First-principles data

ordered Ge0.5Si0.5S2 in I-4, No. 82 by r2SCAN+rVV10 -> bulk modulus B 30 GPa
GaMg2AgS4 in Pmn21, No. 31 by DFT-HSE06 -> calculated min. direct gap 3.42 eV, volumetric mass density 3.30 g/cm3, E_compound − E_competing phases 3 meV/atom
La4O4S3(102) surface in Amm2, No. 38 by r2SCAN+rVV10 (remark: may be polar) -> specific surface energy 1.03 J/m^2
RuSi15B8P8(021) surface in C2, No. 5 by DFT-r2SCAN (remark: may be polar) -> specific surface energy 1.69 J/m^2
Sc5AsSe4 in I4/m by r2SCAN+rVV10 -> atomic volume 20.2 Å³ per atom
MnZnSi2O6 in C2/c, No. 15, neutral Mn-site vacancy by r2SCAN+U -> total magnetic moment change ΔM upon vacancy formation 7 μ_B
BiIn5 in R32, No. 155 by DFT-r2SCAN -> formation energy 0.04 eV atom⁻¹
ZrNbB2 in Amm2, (001) surface by the study of adsorption in BEEF-vdW (on RPBE's structures) -> σ_BEEF-vdW(ΔE_ads(H)) 0.10 eV, BEEF-vdW ensemble spread in ΔE_ads(OH) 0.22 eV, BEEF-vdW ensemble spread of the difference between the H* and OH* binding energies 0.14 eV
ZrVMo in Imma by DFT-r2SCAN -> formation energy -0.10 eV atom⁻¹
ThPrN2 in P4/mmm, No. 123 by DFT-r2SCAN -> {001} Wulff area fraction 32.8 %
TlGd3O in Pm-3m, No. 221 by DFT-r2SCAN -> elongation of the Wulff polyhedron 1, flatness of the Wulff construction 1, percentage of total facet area from the dominant form in the equilibrium morphology 41 %, average surface energy of the equilibrium crystal shape 1.039 J/m^2, E_f of a 5 nm nanoparticle -1.277 eV atom⁻¹, particle sphericity from the Wulff construction 0.95
Bi16Al31PdP16 in C2, No. 5 by DFT-HSE06 -> calculated bandgap 0.28 eV
Mo2Zn3O9 in P21/m, No. 11 by evGW0 -> calculated bandgap 5.92 eV
Ba2Fe2OS2F2 in I4/mmm, (114) surface by DFT-r2SCAN -> specific surface energy 0.58 J/m^2
Li3VO4 in Pmn21 by DFT-r2SCAN -> volumetric mass density 2.68 g/cm3, E_compound − E_competing phases -155 meV/atom, cohesive energy 5.14 eV atom⁻¹
MoMg3O6 in R3, No. 146 by DFT-r2SCAN -> bulk modulus B 150 GPa